DFT results

| Compound | Space group | System | Theory | Result |
|---|---|---|---|---|
| ordered AlAs0.8Sb0.2 | R3m | -0.8% [0001] uniaxial strain | PET-OMat-S (machine-learned potential) | energy relative to the unstrained cell 0.561 meV/atom; uniaxial stress, positive in tension -0.923 GPa |
| ordered SnGe1.5Si0.5N4 | Cm | +1.5% biaxial strain parallel to (001) | PET-OMAD-S (machine-learned potential) | energy relative to the unstrained cell 7.122 meV/atom; mean in-plane stress, positive in tension 6.892 GPa |